DFT results

r2SCAN+D3(BJ)-ATM predicts that HfNbCN in R3m, #160 has a density of states within about 0.4 eV of the Fermi level of 0.313 states/eV per atom.
optB88-vdW predicts that InPb in I4̄m2, #119 has a density of states within about 0.4 eV of the Fermi level of 0.574 states/eV per atom.
DFT (PBEsol) predicts that Si₃GeSn₂ in P3m1, #156 has a density of states within about 0.4 eV of the Fermi level of 0.059 states/eV per atom.
DFT (r2SCAN) gives W3MoSi8 in Immm a density of states within about 0.4 eV of the Fermi level of 0.099 states/eV per atom.
DFT (PBE) gives a Vac_{W}⁰ center (next to 2 Ge and 4 Si) in W₂SiGe in Pmm2, #25 (32-atom cell) a density of states within about 0.4 eV of the Fermi level of 0.465 states/eV per atom.
DFT (PBE) gives NbWSi₄ in C2/m, #12 (under -3% of biaxial strain in the (001) plane ({101} on the underlying tetragonal axes)) a density of states within about 0.4 eV of the Fermi level of 0.253 states/eV per atom.
DFT (r2SCAN) gives an Al_{Sn} center (next to 4 Ge) in Sn₃CGe₂ in P3m1, #156 (1 in 12) a density of states within about 0.4 eV of the Fermi level of 0.147 states/eV per atom.
DFT (PBE) predicts that an atomically thin sheet of TaMoSe₄ (remark: doubtful) has a density of states within about 0.4 eV of the Fermi level of 0.510 states/eV per atom.